W-doped Σ9 (221)[1-10] symmetric tilt grain boundary in bcc Mo, on a Mo site at a distance of 2.2 Å from the grain boundary plane, 1 solute atom per 0.89 nm² of boundary; DFT (r2SCAN) (remark: this method missed its lab check); ΔE_seg (bulk Mo substitutional reference, negative = exothermic segregation) 0.07 eV
am-SiO2 with 4.1 F per nm² of surface, ligand transfer F* + AlCl(CH3)2 → CH3* + AlFCl(CH3), which hands CH3 to a top Si atom (originally bonded to 3 O and 1 F), A = 1.45 nm² per surface cell; transition-state theory on RPBE//r²SCAN+rVV10 (remark: r2SCAN+rVV10 missed its lab check on barriers; a higher saddle may lie on the way; one patch of a glass that a learned potential made); common logarithm of the reaction frequency per free site in s⁻¹ at 150 °C, gas supplied at 1 Torr -17.4; common logarithm of the reaction frequency per free site in s⁻¹ at 250 °C, gas supplied at 1 Torr -14.2; common logarithm of the reaction frequency per free site in s⁻¹ at 350 °C, gas supplied at 1 Torr -12.1
aqueous-phase Si–H scission by OH⁻ in the SiH(SiH3)2-H cluster model of Si, 2 added explicit waters, c(etchant) = 1 mol/L, along the associative path; r²SCAN-D4/SMD//B3LYP-D4 (remark: this method missed its lab check; no saddle was found, so a constrained structure stands in for it); Gibbs free energy change ΔG on going from the separated reactants to the second TS (Si–H scission) at 25 °C 58.2 kJ mol⁻¹
gaseous ZrBr4, name: zirconium tetrabromide; CCSD(T)//ωB97X-D3(BJ) (remark: not checked against measurements); adiabatic ionization potential 10.45 eV; vertical electron affinity (VEA) 1.28 eV; adiabatic EA 1.78 eV; anion vertical electron detachment energy (VEDE) 2.14 eV
Si0.5Ge0.5(100) 2×1 with a single F bonded to each dimer atom, etch step (*Ge)(*GeF)(*Si)SiF → the surface without it + SiF2(g) (SiF2 leaving, with its neighbour's F), 1.22 nm² cell, Si site starting with bonds of 1.59 Å to F, 2.36 Å to another Si, and 2.39 and 2.47 Å to Ge; rev-vdW-DF2//r²SCAN+rVV10 (remark: r2SCAN+rVV10 missed its lab check on barriers; for the first to leave a perfect terrace; one random arrangement of the alloy; the products lie above the transition state; the saddle covers only part of the step; the saddle may be that of another motion); activation barrier from an intermediate 2.30 eV
bare amorphous HfO2 surface, reaction [C4H9S]* + MoCl5 → Cl* + [C4H9S]MoCl4 at a full inhibitor layer of butanethiol (bound by BuSH → C4H9S* + H*; 0.8 per nm²), slab cell with a surface area of 1.19 nm²; r²SCAN+rVV10 (remark: one patch of a glass that a learned potential made); reacting Mo–S bond distance at the saddle point 2.35 Å; reacting Cl–Hf bond distance at the saddle point 3.44 Å; reacting Mo–Cl bond distance at the saddle point 2.39 Å; reacting S–Hf bond distance at the saddle point 3.43 Å
underdense amorphous InGaZnO4 of density 5.53 g/cm³, O atom (bonded to 1 In and 2 Ga; 3.21 Å from the defect) at interstitial H (charge -1; as H on metal; nearest metals In at 1.8 Å, In at 2.1 Å, Zn at 2.9 Å, In at 3.4 Å and In at 3.5 Å); DFT (r2SCAN) (remark: not checked against measurements; a learned potential made the glass; usually not the lowest form at this charge; without the cell's charged background, about 0.2 eV higher per unit of positive charge; with the core hole its sign may differ); O 1s XPS binding energy shift (initial-state approximation) referenced to the mean of all O sites in the defect-free film -0.05 eV; initial-state O 1s core-level binding energy shift relative to the same atom in the defect-free structure -0.11 eV
4H-SiC (P63mc) with Sb on 2.78% of the C sites (1.3×10²¹ cm⁻³), periodic array of neutral dopants, site beside 4 Si (hexagonal), at the undoped r2SCAN lattice, site symmetry 3m, no spin-orbit coupling; HSE06 on r²SCAN geometries (remark: this method missed its lab check; another form is close in energy, and other methods may prefer it); computed carrier-induced bandgap shift at matched electron density (undoped host, uniform neutralising background) -0.046 eV; electron optical mass in the jellium-doped pure host at equal carrier density 0.427 m₀; unscreened ωp of the jellium-compensated pristine host at equal electron concentration 2.08 eV
the gas-phase reaction AsCl2Br → AsCl2 + Br; PBE0-D3(BJ); initial-state As-Br bond length for the ligand that is lost 2.329 Å; total Mayer-Wiberg bond order to the leaving ligand 0.96; relaxed force constant of the cleaved bond, before cleavage 189 N/m; q_Bader(LG), reactant (LG = leaving group) -0.36 e; electronic dissociation energy to frozen fragments 269 kJ mol⁻¹
electron-attachment-induced cleavage of vapor-phase SnH3Cl into neutral SnH3 and the atomic chlorine anion; B2GP-PLYP-D3(BJ)//ωB97X-D3(BJ) (remark: not checked against measurements); minimum energy thermochemically required for the reaction at 0 K 0.41 eV
B-O cleavage by aqueous H2PO4⁻ etchant in a B(OH)2-OSi(OH)3 cluster model of BSG (borosilicate glass), 3 added explicit waters, c(etchant) = 1 mol/L, along the associative path; LC-ωPBE-D3(BJ)/SMD//B3LYP-D4 (remark: this method missed its lab check; in ωB97M-V/SMD it lies below a neighboring minimum, so is no barrier from that side); TS2 free energy referenced to the free reactants (H-transfer step, T = 25 °C) 28.0 kJ mol⁻¹; G_rel of the 3rd TS (B-O bond-breaking step, T = 25 °C, zero at isolated reactants) 33.2 kJ mol⁻¹
OH-terminated a-WO3 (4.1 OH/nm²) as a model for tungsten native oxide, MoCl5 adsorbed on a full inhibitor layer of butylphosphonic acid (bound by BuPO3H2 + OH* → PC4H10O3* + H2O; 1.4 per nm²), supercell area 1.46 nm², p_gas = 10 Pa; transition-state theory on r²SCAN+rVV10 (remark: not checked against measurements; one patch of a glass that a learned potential made; with estimated vibrations); base-10 logarithm of the equilibrium fractional coverage of the intact adsorbate at 400 °C, without reactions -6.8
otherwise clean Si(001)-2×1 under −1.5% in-plane strain, reaction SiH2* → SiH* + H* (decomposition of an adsorbed fragment; the group's H moves to a surface Si atom that is bonded to its site) bridging neighbouring atoms of two dimers in one row (Si and Si), lateral cell area of 2.29 nm²; r²SCAN+rVV10 (remark: this method missed its lab check on barriers; a spin crossing wasn't calculated; a state with two lone dangling bonds may have a lower, spin-polarized form); activation energy barrier (Ea) 1.05 eV
clean (100) surface of TiN, dichlorobis(cyclopentadienyl)hafnium adsorbed, slab cell with a surface area of 1.16 nm²; RPBE//r²SCAN+rVV10 (remark: not checked against measurements); adsorption energy for molecular (undissociated) adsorption, negative if favourable 0.22 eV
monoclinic (P21/c) ZrO2 with Sc on 6.25% of the cation sites and compensating vacancies on 1.56% of the O sites, clamped to the polar phase's (111) plane at 0% biaxial strain, in its own lowest orientation, one quasi-random Zr30Sc2O63 cell; r²SCAN+rVV10 (remark: the monoclinic phase is strongly distorted); mean Z* of Sc 3.94 e; mean Z* of Zr 5.32 e; mean Z* of O -2.66 e
ferrite (Fe), iron vacancy migration, path: a nearest-neighbour hop; RPBE (remark: this method missed its lab check); minimum eigenvalue of ΔPij = Pij(saddle) − ⟨Pij(ground state)⟩, averaged over orientations, P being the elastic dipole tensor (positive for expansion) -2.2 eV; second-largest eigenvalue of the migration dipole tensor P_sad − ⟨Pgs⟩, ground state averaged over its orientations, positive sign for dilation 3.2 eV; largest eigenvalue of ΔPij = Pij(saddle) − ⟨Pij(ground state)⟩ averaged over orientations (positive for lattice expansion) 3.2 eV
the reaction Al(CH2CHCH2)(CH3)2* → Al(CH2CHCH2)(CH3)* + CH3* on Al/Ni-terminated NiAl(110); harmonic transition-state theory on r²SCAN+rVV10//rev-vdW-DF2 (remark: the same calculation in rev-vdW-DF2 missed its lab check on barriers); log10 of the forward rate coefficient in s⁻¹ at 200 °C 8.5; log10 of the forward rate coefficient in s⁻¹ at 300 °C 9.2; log10 of the forward rate coefficient in s⁻¹ at 400 °C 9.7; log10 of the reverse rate constant in s⁻¹ at 300 °C, per site at unit coverages 9.3; log₁₀ of the surface reaction probability per collision from the gas phase at 300 °C 0.0
amorphous In-Ga-Zn oxide (In:Ga:Zn = 2:1:1), O atom (of a hydroxyl; neighbours Zn at 2.01 Å (which has 4 O), In at 2.22 Å (6 O), In at 2.37 Å (7 O); H at 0.967 Å; 0.97 Å from the defect) at interstitial H (charge +1; as a hydroxyl; nearest metals Zn at 2.3 Å, In at 2.6 Å, In at 2.7 Å, In at 2.9 Å and In at 2.9 Å), 1 eV broadening, energy scale calibrated to ZnO's measured peak; r²SCAN with a full core hole (remark: not checked against measurements; a learned potential made the glass); O K-edge σ_abs at peak 1 of 4 1.36 Mb; O K-edge absorption cross section at the 2nd of 4 peaks 0.90 Mb; O K-edge XANES intensity at the top of peak 3 of 4 (as a cross section) 0.73 Mb; photoabsorption cross-section σ at O K-edge peak 4 of 4 0.46 Mb
aqueous [Hf(C6H5O7)(OH)2(H2O)2]⁻, capped octahedral, singlet, ligand bound by 1 alcohol O and 2 carboxyl O, protonated at carboxyl O; ligand, in any protonation state: citrate; B3LYP-D4/C-PCM with no outer waters; largest harmonic wavenumber 3835 cm^-1
AlSb in F-43m, interstitial P; DD-RSH-CAM (remark: a lower state may be missing; spin-orbit coupling matters here, and is left out; this method missed its lab check); charge-state transition level (+/−) referenced to the VBM 0.70 eV; charge-state transition level (+/−) under the CBM 1.09 eV
metal-to-metal interface of fcc Ir(111) with an interfacial O dose of 6.9 × 10¹⁴ at/cm², bottom layer named first, in-plane close-packed rows parallel, upper lead aligned with lower lead; PBEsol with spin–orbit coupling + Landauer transport (remark: the same calculation in r2SCAN missed its lab check on sharp joins of pure metals; an idealized interface); area-normalized resistance 0.372 fΩ m²; average electron reflection coefficient 40.2 %; area-normalized Landauer conductance 1.082 ×10¹⁵ S/m²
aqueous Si-O scission with HF2⁻ as the etching species (SiF3-OSi(OH)3 cluster for SiO2), 3 added explicit waters, c(etchant) = 1 mol/L, along the associative path; DLPNO-CCSD(T)/CBS//B3LYP-D4 plus ωB97M-V/SMD solvation (remark: this method missed its lab check; in ωB97M-V/SMD it lies below a neighboring minimum, so is no barrier from that side); G_rel of the 3rd TS (H transfer, T = 25 °C, zero at separated reactants) -36.0 kJ mol⁻¹
ordered In0.125Al0.875N in Cm, #8, zirconium substitutional on aluminum, chemically ordered alloy, 4b site, 4 N neighbors, mean bond length 1.90 Å; DD-RSH-CAM (remark: this method missed its lab check on levels); zero-phonon line for hole capture in charge state 0 4.78 eV; lattice relaxation energy for hole capture by the 0 charge state 0.88 eV; average vibrational quantum for hole capture by a center of charge 0 73 meV; lower bound on the Huang–Rhys factor S for hole capture in charge state 0 12.2; classical barrier ΔEb for non-radiative hole capture in the 0 charge state 4.28 eV; emission peak energy for radiative hole capture in charge state 0 3.89 eV
an isolated pair of neutral Cr and Y atoms, lowest electronic state found, head-on collision, by centre-of-mass energy; scalar-relativistic r²SCAN (remark: not checked against measurements); distance of closest approach at 1 eV 1.809 Å; distance of closest approach at 3 eV 1.672 Å; distance of closest approach at 10 eV 1.480 Å; distance of closest approach at 30 eV 1.267 Å; distance of closest approach at 100 eV 1.020 Å; distance of closest approach at 300 eV 0.803 Å